DFT results

Rb2BrF in P4/nmm, #129 by r²SCAN+rVV10 => electrons per atom (filled shells, Rb 4p) 6.0, band centre from the valence band top (filled shells, Rb 4p) -8.31 eV, electrons per atom (filled shells, Br 4p) 5.8, band centre from the valence band top (filled shells, Br 4p) -0.21 eV, electrons per atom (filled shells, F 2p) 5.9, band centre from the valence band top (filled shells, F 2p) -0.95 eV
CaIrGe in P4/nmm by r²SCAN => electrons per atom (filled shells, Ir 5d) 8.2, band centre from the Fermi level (filled shells, Ir 5d) -3.20 eV, electrons per atom (filled shells, Ge 4s) 1.5, band centre from the Fermi level (filled shells, Ge 4s) -9.35 eV, electrons per atom (filled shells, Ge 4p) 3.3, band centre from the Fermi level (filled shells, Ge 4p) -3.59 eV
Ti3RuS6 in R-3, #148 by r²SCAN => electrons per atom (filled shells, Ti 3d) 2.8, band centre from the Fermi level (filled shells, Ti 3d) -3.27 eV, electrons per atom (filled shells, Ru 4d) 7.0, band centre from the Fermi level (filled shells, Ru 4d) -2.77 eV, electrons per atom (filled shells, S 3p) 4.5, band centre from the Fermi level (filled shells, S 3p) -4.23 eV
SrPt2ZnGa in I-4m2, #119 by r²SCAN => electrons per atom (filled shells, Pt 5d) 9.2, band centre from the Fermi level (filled shells, Pt 5d) -3.32 eV, electrons per atom (filled shells, Zn 3d) 10, band centre from the Fermi level (filled shells, Zn 3d) -7.36 eV, electrons per atom (filled shells, Ga 4s) 1.4, band centre from the Fermi level (filled shells, Ga 4s) -6.63 eV